DFT results

Au3LaSi2 (space group C2/m, no. 12)
functional: DFT (r2SCAN)
nearest neighbours (Si–Si): 2.35 Å
nearest neighbours (Au–Si): 2.46 Å
nearest neighbours (La–Au): 3.22 Å

RhCeGe (space group Pnma, no. 62)
functional: DFT (r2SCAN)
resistivity times mean free path along worst axis: 145 ×10⁻¹⁶ Ω m²

CuIrCa2 (space group Amm2, no. 38)
functional: DFT (r2SCAN)
states at Fermi level with spin-orbit coupling: 0.36 per eV per atom
cohesive energy with spin-orbit coupling: 3.84 eV/atom

Ti2Rb6O7 (space group P2_1/c, no. 14)
functional: DFT (r2SCAN)
volume: 21 Å³/atom

Sr3Ga3Ge2NbO14 (space group P321, no. 150)
functional: DFT (r2SCAN)
mean Bader basin volume (Sr): 17.2 Å³
mean Bader basin volume (Ga): 8.2 Å³
mean Bader basin volume (Ge): 8.2 Å³
mean Bader basin volume (Nb): 8.8 Å³
mean Bader basin volume (O): 15.1 Å³

MoNb3Ti (space group Cm, no. 8)
functional: DFT (r2SCAN)
states at the Fermi level: 1.12 per eV per atom

SnBeF4 (space group P2_1/m, no. 11)
functional: r2SCAN+rVV10
electron mass (normal to the bc plane): 0.84 m_e
electron mass (along b): 0.85 m_e
electron mass (along c): 2.0 m_e

InCoNaF6 (space group P-31c, no. 163)
functional: r2SCAN+U
gap slope with pressure: -0.2 meV/GPa
calculated gap slope with log volume: 0.01 eV
calculated least direct gap slope with log volume: 0.26 eV
log moment slope with log volume: 0.00
hydrostatic bulk modulus: 37.7 GPa

Sr4N2HBr (space group R-3m, no. 166)
functional: DFT (r2SCAN)
hole mass (in the ab plane): 12 m_e

V2Ga (space group Cmcm)
functional: DFT (r2SCAN)
plasma frequency: 3.11 eV
rms Fermi velocity: 2.79 ×10⁵ m/s
resistivity times mean free path: 15.2 ×10⁻¹⁶ Ω m²
lowest plasma frequency: 2.32 eV
highest plasma frequency: 3.86 eV
resistivity times mean free path along best axis: 10.1 ×10⁻¹⁶ Ω m²

Ga2InY6 (space group Immm, no. 71)
functional: DFT (r2SCAN)
interband ε2 (3 eV): 9.4
interband ε2 (5 eV): 7.0

K3ThF7 (space group Cm)
functional: r2SCAN shifted to the HSE06 gap
refractive index at long wavelengths: 1.41
electronic permittivity: 1.99
refractive index at 589 nm: 1.42
birefringence at long wavelengths: 0.006
birefringence at 589 nm: 0.006
Abbe number: 91

AlPt2Rh8 (space group C2/m, no. 12)
functional: DFT (r2SCAN)
electrons per atom (filled shells, Rh 4d): 8.2
band centre from the Fermi level (filled shells, Rh 4d): -2.92 eV
electrons per atom (filled shells, Pt 5d): 8.8
band centre from the Fermi level (filled shells, Pt 5d): -3.85 eV
electrons per atom (filled shells, Al 3p): 2.1
band centre from the Fermi level (filled shells, Al 3p): -4.08 eV

PdSbO4 (space group Pnc2)
functional: hybrid DFT (HSE06)
sizes of the largest moments within atomic spheres (Pd): 0.60 μB

Pt6FeV (space group P4/mmm, no. 123)
functional: DFT (r2SCAN)
magnetisation: 0.61 T
spin polarisation at Fermi level: 3 %

Zn4InSn (space group F-43m)
functional: DFT (r2SCAN)
electrons per atom (filled shells, Sn 5s): 1.8
band centre from the Fermi level (filled shells, Sn 5s): -6.83 eV
electrons per atom (filled shells, Sn 5p): 3.1
band centre from the Fermi level (filled shells, Sn 5p): -3.84 eV

ScMgGaAl (space group Pmmm)
functional: DFT (r2SCAN)
reflectance (450 nm): 63 %
reflectance (550 nm): 60 %
reflectance (633 nm): 59 %
reflectance (650 nm): 59 %

Zr3Ir2PdAl3 (space group P-62m)
functional: DFT (r2SCAN)
reflectance (450 nm): 51 %
reflectance (550 nm): 57 %
reflectance (633 nm): 56 %
reflectance (650 nm): 56 %

ScYBa2S5 (space group Cmc2_1, no. 36)
functional: hybrid DFT (HSE06)
calculated band gap: 2.7 eV

C13H11N3O2Os (space group P-1, no. 2)
functional: hybrid DFT (HSE06)
calculated band gap: 3.0 eV

AlSrB3O6F2 (space group P2_1/c, no. 14)
functional: DFT (r2SCAN)
electron density of states mass: 0.59 m_e
effective density of conduction states at 300 K: 1.1e+19 per cm³
distance to the next conduction band: 0.65 eV
hole mass: 32 m_e
hole density of states mass: 23 m_e
effective density of valence states at 300 K: 2.8e+21 per cm³

NbYSrRaO6 (space group C2/c, no. 15)
functional: DFT (r2SCAN)
field gradient Vzz (Y): -2.58 ×10²¹ V/m²
field gradient's asymmetry (Y): 0.44
field gradient Vzz (Nb): -2.85 ×10²¹ V/m²
field gradient's asymmetry (Nb): 0.48
quadrupole coupling size (Nb): 22.0 MHz
highest NQR line (Nb): 3.60 MHz

TlOs(PO4)2 (space group P-3)
functional: DFT (r2SCAN)
electrons per atom (filled shells, Tl 6s): 2.0
band centre from the valence band top (filled shells, Tl 6s): -2.46 eV
electrons per atom (filled shells, Tl 6p): 0.4
band centre from the valence band top (filled shells, Tl 6p): -3.26 eV
electrons per atom (filled shells, Os 5d): 5.3
band centre from the valence band top (filled shells, Os 5d): -4.61 eV

Al2CdBr8 (space group C2/m, no. 12)
functional: r2SCAN+rVV10
electron mass (at 12° from a): 0.50 m_e
electron mass (along b): 0.77 m_e
electron mass (at 12° from the normal to the ab plane): 0.80 m_e

CuBaTe2Se4 (space group I-42m, no. 121)
functional: r2SCAN+rVV10
quadrupole coupling size (Cu): 5.46 MHz
highest NQR line (Cu): 2.73 MHz
field gradient Vzz (Te): -66.1 ×10²¹ V/m²
field gradient's asymmetry (Te): 0.00
field gradient Vzz (Se): 38.7 ×10²¹ V/m²
field gradient's asymmetry (Se): 0.44

NbFeTe3 (space group P2_1/m, no. 11)
functional: DFT (r2SCAN)
remark: With all its spins parallel, the crystal lies 82 meV per spin above this order in r2SCAN+rVV10, which is far less than in the model. So its spins don't follow the model, and none of these values can be relied on
mean spins with what they induce (Fe): 2.84 μB
mean spins with what they induce (Nb): 0.40 μB

Hg3S2F2 (space group I2_13, no. 199)
functional: DFT (r2SCAN)
bulk over shear modulus: 3.83
longitudinal sound speed: 2.50 km/s
transverse sound speed: 1.10 km/s
mean sound speed: 1.24 km/s
Debye temperature: 137 K
minimum lattice thermal conductivity: 0.36 W/(m K)

Cu2Rh4Sr3 (space group C2/m, no. 12)
functional: DFT (r2SCAN)
shear modulus: 29.9 GPa
Young's modulus: 79.6 GPa
Poisson ratio: 0.33
density: 6.85 g/cm³
hydrostatic bulk modulus: 76.8 GPa
universal anisotropy index: 2.2

In2Zn5Ba3O11 (space group F-43m, no. 216)
functional: DFT (r2SCAN)
elastic constant (C11): 157 GPa
elastic constant (C12): 90.4 GPa
elastic constant (C44): 59.4 GPa

NbSc3O (space group Pm-3m, no. 221)
functional: DFT (r2SCAN)
states at the Fermi level: 0.88 per eV per atom

Fe2PuSi2 (space group C2/m, no. 12)
functional: DFT (r2SCAN)
states at the Fermi level per eV per atom of its element (Pu 6d): 0.38
states at the Fermi level per eV per atom of its element (Pu 5f): 1.65
states at the Fermi level per eV per atom of its element (Fe 3d): 0.77
states at the Fermi level per eV per atom of its element (Si 3p): 0.14

Al4GaAg5Ba2 (space group Amm2, no. 38)
functional: DFT (r2SCAN)
states at the Fermi level: 0.34 per eV per atom